Simulation summary

We ran r2SCAN meta-GGA on intermetallic Ta₅CrRu₄ (space group P4/mmm, tetragonal) and found that its plasma frequency is 3.99 eV, its v_F,rms is 4.92 ×10⁵ m/s, its ρ_0λ product is 16.8 ×10⁻¹⁶ Ω m², its smallest intraband plasma frequency is 2.59 eV, its maximum plasma frequency is 4.53 eV and its ρλ product along the best axis is 13.2 ×10⁻¹⁶ Ω m².

We ran r2SCAN meta-GGA on HfGeTe (space group P4/nmm, tetragonal) and found that its plasma frequency is 3.65 eV, its v_F,rms is 7.82 ×10⁵ m/s, its ρ_0λ product is 31.0 ×10⁻¹⁶ Ω m², its smallest intraband plasma frequency is 0.99 eV, its maximum plasma frequency is 4.42 eV and its ρλ product along the best axis is 21.5 ×10⁻¹⁶ Ω m².